With DFT-HSE06, we obtain for interstitial H near the interface of amorphous HfO2 on amorphous InGaZn4O7 (2.7 Å into the amorphous HfO2 from interface 1, bonded to 1 O at charge +1, bonded to 1 Ga + 1 Zn at charge -1) (remark: one site in one model; one charge is only metastable; this method missed its lab check) a transition level above valence band of amorphous InGaZn4O7 (+1/0) of 5.77 eV, a transition level below conduction band of amorphous InGaZn4O7 (+1/0) of -3.29 eV, a transition level above valence band of amorphous HfO2 (+1/0) of 5.55 eV and a transition level below conduction band of amorphous HfO2 (+1/0) of 0.01 eV. With TASK, we obtain for defect complex V_O + 2 H near the heterointerface of an amorphous Al2O3 film on amorphous InGaZn4O7 (a-Al2O3 side of interface 1, d = 5.2 Å) (remark: one site in one model; one charge is only metastable; includes a wider rearrangement of the stack; the same calculation in HSE06 missed its lab check) a transition level above valence band of amorphous InGaZn4O7 (+2/+1) of 5.10 eV and a transition level above valence band of amorphous InGaZn4O7 (+2/0) of 2.34 eV.